Simulation summary

Calculations on a free-standing (001) slab of polar orthorhombic (Pca21) HfO2 with 12 cation layers (polar axis c, with 2 H2O taken up on each face and 1 × (H⁺ taken off on the positive face and H⁺ added on the negative face) per 26 Å² cell) with r²SCAN+rVV10 (remark: not checked against measurements) yield an average cation Bader charge in cation layer 7 (counted from the positive polar surface) of 2.66 e, an average cation Bader charge in cation layer 8 (counted from the positive polar surface) of 2.66 e, an average cation Bader charge in cation layer 9 (counted from the positive polar surface) of 2.66 e, an average cation Bader charge in cation layer 10 (counted from the positive polar surface) of 2.66 e, an average cation Bader charge in cation layer 11 (counted from the positive polar surface) of 2.66 e and an average cation Bader charge in cation layer 12 (counted from the positive polar surface) of 2.67 e. Calculations on a free-standing (101) film of 8 cation layers cut from polar orthorhombic (Pca21) Hf0.5Zr0.5O2 (polar axis c, Hf and Zr in alternate planes, with 2 × (O replaced by 2 F) on each face per 37 Å² cell) with r²SCAN+rVV10 (remark: not checked against measurements; it may have no barrier to the lower form; only metastable) yield an average cation Bader charge in cation layer 7 (counted from the positive polar surface) of 2.70 e and an average cation Bader charge in cation layer 8 (counted from the positive polar surface) of 2.72 e. With r²SCAN+rVV10, we obtain for a free-standing (101) film of 8 cation layers cut from polar orthorhombic (Pca21) ZrO2 (polar axis c, with 1 × (F⁻ added on the positive face and H⁺ added on the negative face) per 37 Å² cell) (remark: not checked against measurements) an average cation Bader charge in cation layer 7 (counted from the positive polar surface) of 2.68 e and an average cation Bader charge in cation layer 8 (counted from the positive polar surface) of 2.61 e.